Computed values

[DFT (r2SCAN)] HfZrIr in I4/mmm: E_f = -0.6 eV per atom
[DFT (r2SCAN)] LaCo3 in R-3m: E_f = 0.0 eV per atom
[r2SCAN+rVV10] monoclinic Mn1 S4 Sb2 in P2_1/m: E_f = -0.5 eV per atom
[r2SCAN+rVV10] monoclinic NaClO4·H2O in C2/c: E_f = -0.8 eV per atom [measured: formation enthalpy = -678 kJ/mol for NaClO4(H2O) (monoclinic, 298 K)]
[DFT (r2SCAN)] monoclinic K1 Na1 O5 Si2 in P2_1: E_f = -2.7 eV per atom
[DFT (r2SCAN)] orthorhombic Mn1 Ni1 S2 in Pmma: E_f = -0.8 eV per atom
[DFT-PBE] TiS in P63/mmc, no spin: E_f = -1.4 eV per atom [measured: TiS (P63/mmc): formation enthalpy = -65 kcal/mol, or -1.41 eV/atom (298 K)]
[DFT-PBE] cubic Au3 I13 Li4 in P23: E_f = -0.5 eV per atom
[DFT (r2SCAN)] monoclinic lithium metaphosphate in C2/c: E_f = -2.5 eV per atom [measured: LiPO3 (monoclinic, P2/c): formation enthalpy = -1254.8 kJ/mol, or -2.601 eV/atom (298 K)]
[DFT (r2SCAN)] orthorhombic As1 Be3 P1 in I2_12_12_1: E_f = -0.2 eV per atom
[r2SCAN+rVV10] SrCuO2 in P42/mmc: E_f = -2.0 eV per atom
[HSE06+D3] trigonal Cl1 O1 Sc2 in P-3m1: E_f = -2.4 eV per atom
[r2SCAN+U] MgFe3O2(PO4)2 in P21/m: E_f = -2.3 eV per atom
[hybrid DFT (HSE06)] Sc2Se2S in Pmmm: E_f = -2.0 eV per atom
[DFT (r2SCAN)] tetragonal Ca1 Cu2 Mg1 N2 in P-4m2: E_f = -0.5 eV per atom
[r2SCAN+rVV10] cubic La1 Rh1 Te1 in F-43m: E_f = -1.3 eV per atom
[HSE06+D3] rhombohedral Bi1 Cs2 La1 Se4 in R-3m: E_f = -1.5 eV per atom
[DFT (r2SCAN)] tetragonal Al2 La2 O7 Sr1 in I4mm: E_f = -3.5 eV per atom
[DFT-PBE] orthorhombic Sn5 Sr3 in Cmcm: E_f = -0.6 eV per atom
[r2SCAN+U] tetragonal Cu1 Fe1 La1 O5 Sr1 in P4mm: E_f = -2.4 eV per atom
[r2SCAN+rVV10] triclinic I5 Ir3 Te2 in P-1: E_f = -0.2 eV per atom
[r2SCAN+rVV10] triclinic Cl1 I1 W1 in P-1: E_f = -0.6 eV per atom
[r2SCANh] CsKPtP2 in Cmcm: E_f = -0.7 eV per atom
[DFT-PBE] B1 gadolinium monoarsenide: E_f = -1.5 eV per atom [measured: formation enthalpy = -74.4 kcal/mol (NaCl structure)]